DFT results

Formula; Space group; System; Method; Smallest nearest-neighbour separation between niobium atoms [Å]; Shortest Nb–Si distance [Å]; Smallest nearest-neighbour separation between silicon atoms [Å]
NbSi2; P6222; antisite disorder, long-range order parameter 0.76, where 1 is ordered and 0 random; PBEsol; 2.65; 2.45; 2.32